Crystal; Space group; System; Method; Remark; Result
orthorhombic LaP3O9; C222_1, orthorhombic; neutral V_{O} (site 1 of 5), 26-atom cell, chemical potentials of the pure elements; r²SCAN; -; energy of formation 4.28 eV
trigonal Pb3S2Se; P-3m1, trigonal; Te_{Se}, on 1 of 4 sublattice sites; DFT-LDA; doubtful; unit-cell edge length c 10.35 Å
monoclinic ordered Hf0.25Ti0.75O2; Cm, monoclinic; N_{O} (site 1 of 8), on 1 of 24 sublattice sites; GGA-PBEsol; -; "cell spin magnetic moment 1 Bohr magnetons; highest spin magnetic moment among all atomic sites 0.457 Bohr magnetons"
tetragonal CsErSe4; P4/nbm, tetragonal; (100) surface plane, t_film = 6.1 Å; GGA-PBEsol; not the ground state; highest spin magnetic moment among all atomic sites 2.643 Bohr magnetons
VSn2S6; C2/m; -; DFT-LDA; -; magnetic moment 0.09 μ_B/atom
TaNb3P4; C2; neutral Nb-on-Ta antisite, 32-atom cell, from the pure elements; GGA-PBE; doubtful: it includes the strain energy of another functional's geometry; energy of formation -0.15 eV
orthorhombic GeO2; C222_1, orthorhombic; (110) surface plane, t_film = 4.4 Å; MACE-MPA-0 (machine-learned potential); -; γ_surf 0.36 J/m2
tetragonal Li3TlTe2Se; P4/mmm, tetragonal; -; GGA-PBEsol; -; DOS within ~0.4 eV of E_F 0.330 states/eV per atom